Computed values

Crystal	Symmetry	System	Theory	Remark	Result
scandium tantalate	I41/a	strained +3.38% in shear between [110] and [001]	MACE-MPA-0 (machine-learned potential)	-	total energy per atom referenced to zero strain -2.049 meV atom⁻¹; shear component of the stress tensor -1.629 GPa
InN3ScY	P3m1	strained +1.5% in shear between [11-20] and [1-100]	r2SCAN meta-GGA	-	total energy per atom referenced to zero strain 1.135 meV atom⁻¹; shear component of the stress tensor 1.860 GPa
HfTi3N4	C2/m	-1.2% biaxial strain in the (100) plane	GFN1-xTB (tight binding)	-	total energy per atom referenced to zero strain 2.741 meV atom⁻¹; average of the two in-plane principal stresses (tension taken as positive) -4.753 GPa
Cu3Au-type Pt3V	-	biaxially strained by -1% in the (111) plane	PET-OMat-S (machine-learned potential)	-	total energy per atom referenced to zero strain 4.232 meV atom⁻¹; average of the two in-plane principal stresses (tension taken as positive) -4.693 GPa
Hf3NbC2N2	Cm	-1.5% uniaxial strain along [001]	PET-MAD-S 1.6 (machine-learned potential)	-	total energy per atom referenced to zero strain 2.934 meV atom⁻¹; uniaxial stress σ (positive in tension) -5.244 GPa
BaSrTi2O6	Fm-3m	+2% biaxial strain in the (111) plane	PET-MAD-S 1.6 (machine-learned potential)	-	total energy per atom referenced to zero strain 11.10 meV atom⁻¹; average of the two in-plane principal stresses (tension taken as positive) 7.002 GPa
Ga2SSe	-	2D slab, biaxially strained in plane by +3%	GGA-PBE	-	total energy per atom referenced to zero strain 14.01 meV atom⁻¹; average in-plane stress (tensile positive) 2.396 N/m
vacancy-ordered double perovskite cesium platinum iodide	-	biaxially strained by +0.8% in the (111) plane	SevenNet-0 (machine-learned potential)	-	total energy per atom referenced to zero strain 0.193 meV atom⁻¹; average of the two in-plane principal stresses (tension taken as positive) 0.088 GPa
BaSrHfTiO6	Cm	+1% uniaxial strain along [001]	PET-MAD-S 1.6 (machine-learned potential)	-	total energy per atom referenced to zero strain 1.050 meV atom⁻¹; uniaxial stress σ (positive in tension) 2.533 GPa
GeSn	P3m1	(0001)-plane biaxial strain: +2%, cell clamped out of plane	r2SCAN meta-GGA	-	total energy per atom referenced to zero strain 8.047 meV atom⁻¹; average of the two in-plane principal stresses (tension taken as positive) 2.287 GPa
MgO2Zn	Cm	+1% [100] uniaxial strain	PET-OMat-S (machine-learned potential)	-	total energy per atom referenced to zero strain 0.477 meV atom⁻¹; uniaxial stress σ (positive in tension) 1.253 GPa
rutile TiO2	P42/mnm	+3% biaxial strain in the (001) plane, other dimensions held	Buckingham (force field)	-	total energy per atom referenced to zero strain 28.36 meV atom⁻¹; average of the two in-plane principal stresses (tension taken as positive) 13.78 GPa
PtNi3SiGe3	Pm	-1.6% biaxial strain in the (001) plane	PET-OMat-S (machine-learned potential)	-	total energy per atom referenced to zero strain 4.445 meV atom⁻¹; average of the two in-plane principal stresses (tension taken as positive) -3.205 GPa
magnesium oxide	-	(111)-plane biaxial strain: +3%, cell clamped out of plane	GGA-PBEsol	-	total energy per atom referenced to zero strain 19.74 meV atom⁻¹; average of the two in-plane principal stresses (tension taken as positive) 10.98 GPa
GeO5Sb2	Cmc21	strained +0.75% in shear between [100] and [001]	MACE-MPA-0+D3(BJ) (machine-learned potential)	-	total energy per atom referenced to zero strain 0.036 meV atom⁻¹; shear component of the stress tensor 0.111 GPa
Cd2HgS2Se	P3m1	biaxially strained by +1.6% in the (0001) plane	GGA-PBE	-	total energy per atom referenced to zero strain 3.295 meV atom⁻¹; average of the two in-plane principal stresses (tension taken as positive) 1.299 GPa
CoFe2Ni	P4/mmm	(001)-plane biaxial strain: +1%, cell clamped out of plane	MACE-MPA-0 (machine-learned potential)	-	total energy per atom referenced to zero strain 2.828 meV atom⁻¹; average of the two in-plane principal stresses (tension taken as positive) 3.797 GPa
La4O9Y2	C2/m	biaxially strained by -0.8% in the (001) plane	DFT-LDA	-	total energy per atom referenced to zero strain 0.829 meV atom⁻¹; average of the two in-plane principal stresses (tension taken as positive) -1.099 GPa
monoclinic hafnium oxide	-	biaxially strained by -2% in the (001) plane	GGA-PBE	-	total energy per atom referenced to zero strain 12.22 meV atom⁻¹; average of the two in-plane principal stresses (tension taken as positive) -8.204 GPa
barium yttrium tantalate	P4/mmm	+1% [110] uniaxial strain	CHGNet 0.3.0 (machine-learned potential)	-	total energy per atom referenced to zero strain 0.970 meV atom⁻¹; uniaxial stress σ (positive in tension) 1.937 GPa
marcasite iron disulfide	-	-0.8% [001] uniaxial strain	GGA-PBE	-	total energy per atom referenced to zero strain 0.753 meV atom⁻¹; uniaxial stress σ (positive in tension) -2.194 GPa
BaIn2	P4/nmm	-3% [110] uniaxial strain	GGA-PBEsol	doubtful	total energy per atom referenced to zero strain 3.537 meV atom⁻¹
Zr2CSn MAX phase	P63/mmc	+0.8% uniaxial strain along [11-20]	PET-MAD-S 1.6 (machine-learned potential)	-	total energy per atom referenced to zero strain 0.628 meV atom⁻¹; uniaxial stress σ (positive in tension) 1.419 GPa
MoP2	C2/m	+1.12% shear strain between [010] and [001]	MACE-MPA-0 (machine-learned potential)	-	total energy per atom referenced to zero strain 0.567 meV atom⁻¹; shear component of the stress tensor 1.096 GPa